DFT results

Within ωB97X-D3(BJ), the product complex of the gas-phase ligand exchange Ta(CH3)3Cl2 + BH3 → TaH(CH3)2Cl2 + BH2CH3 (singlet) is found to have a Ta-H Mayer bond index for the longer of the additional bonds between the reactant fragments of 0.30 and a Hirshfeld fragment charge (first reactant) of 0.05 e.